First-principles data

[r²SCAN] amorphous InGaZnO₄, O atom (bonded to 1 In, 1 Ga and 1 Zn; 3.28 Å from the defect) at interstitial H (charge -1; as a hydroxyl; nearest metals Ga at 2.6 Å, Ga at 2.7 Å, In at 2.9 Å, Ga at 3.0 Å and Ga at 3.4 Å) (remark: not checked against measurements; a learned potential made the glass; metals trap two of the electrons, and in HSE06 such forms are almost never as stable as charge +1; includes a lasting rearrangement of the glass; without the cell's charged background, about 0.2 eV higher per unit of positive charge; with the core hole its sign may differ): initial-state O 1s binding-energy shift (relative to its element's mean in the defect-free film) = -0.29 eV, initial-state O 1s binding-energy shift (relative to the same atom without the defect) = -0.07 eV
[ωB97M-V//r2SCAN+rVV10] hydroxylated α-Al₂O₃(0001) surface (15.3 bridging OH nm⁻²), reaction O-H* + Ni(iPr-amd)2 → O-Ni(iPr-amd)* + HiPr-amd (first ligand exchange; iPr-amd = N,N'-diisopropylacetamidinato), surface supercell of 1.37 nm² (remark: r2SCAN+rVV10 missed its lab check on barriers; a higher saddle may lie on the way; a spin crossing wasn't calculated; the path ends above the lowest product, and the step's own rise may be far lower): overall barrier (largest rise from any state to a later one, desorption included) = 1.35 eV
[r²SCAN] amorphous GaZnO_x (Ga/Zn = 1/2), O atom (bonded to 1 Ga and 3 Zn; 3.61 Å from the defect) at interstitial H (charge +1; as a hydroxyl; nearest metals Zn at 2.3 Å, Zn at 2.4 Å, Ga at 2.5 Å, Zn at 2.5 Å and Zn at 2.5 Å) (remark: such values missed their lab check; a learned potential made the glass; the sign means little, as η is near 1): quadrupole coupling C_Q of ¹⁷O = -3.57 MHz, field-gradient asymmetry η = 0.99
[ωB97X-D3(BJ)] gas-phase silylation reaction Pt(CH₃)₂(cod) + SiHCl₃ ⟶ Pt(SiCl₃)(CH₃)(cod) + CH₄, cod: 1,5-cyclooctadiene: Pt-C distance (reacting bond in the first reactant) = 2.06 Å, Pt-C Mayer bond order (reacting bond in the first reactant) = 0.93, Hirshfeld charge on the Pt in the first reactant = 0.36 e, H-Si distance (reacting bond in the second reactant) = 1.47 Å, H-Si Mayer bond order (reacting bond in the second reactant) = 0.94
[r2SCAN with half a core hole] amorphous In-Ga-Zn oxide (In:Ga:Zn = 2:3:1), O atom (neighbours Ga at 1.83 Å (which has 4 O), In at 2.11 Å (6 O), In at 2.19 Å (6 O)), defect-free, quenched sample 3, 1 eV broadening, energy scale calibrated to ZnO's measured peak (remark: not checked against measurements; a learned potential made the glass): peak cross-section of the O K-edge absorption (1st of 3 peaks) = 1.20 Mb, peak cross-section of the O K-edge absorption (2nd of 3 peaks) = 0.95 Mb, peak cross-section of the O K-edge absorption (3rd of 3 peaks) = 0.56 Mb
[HSE06] an O vacancy near the interface of SiO2 on the polar faces of 4H-SiC (model 3), 3.2 Å into the amorphous SiO2 from interface 1, the Si face, (0001), of 4H-SiC against SiO2, at a site bonded to 2 Si (remark: one site in one model; one charge is only metastable; this method missed its lab check): transition level above valence band of 4H-SiC (+1/0) = -0.75 eV, transition level below conduction band of 4H-SiC (+1/0) = 3.88 eV, transition level above valence band of amorphous SiO2 (+1/0) = 1.87 eV, transition level below conduction band of amorphous SiO2 (+1/0) = 5.61 eV, transition level above valence band of 4H-SiC (0/-1) = 5.67 eV, transition level below conduction band of 4H-SiC (0/-1) = -2.53 eV
[PBEsol ΔSCF on r2SCAN geometries] TaN(001)/a-Al₂O₃/TaN(001) stack with 4.8 extra O atoms per nm², Ta atom (bonded to 1 O at 1.77 Å and 5 N at 2.12 to 2.38 Å; bonded to the added O; in the electrode's outer plane) at interstitial O (2.0 Å into the amorphous Al2O3 from the electrode's outer plane) in a stack (remark: atoms' shifts narrowly missed their lab check; one small model of the interface; the stack has a lower, rebuilt form; includes a wider rearrangement of the stack; atoms move off their sites): core-level Ta 4f binding-energy shift (relative to the same atom without the defect) = -0.07 eV, initial-state part of the Ta 4f shift (relative to the same atom without the defect) = -0.09 eV, final-state (screening) part of the Ta 4f shift (relative to the same atom without the defect) = 0.02 eV
[DD-PBE0 on r2SCAN geometries] Ag atom inserted into amorphous TiO₂, charge +2, Fermi level at the gap centre, ⟨lowest-energy site⟩ averaged over the simulation cells (remark: not checked against measurements; a learned potential made the glass; charge or spin leaves the guest in some cells): solution energy (against a free Ag atom) = -1.64 eV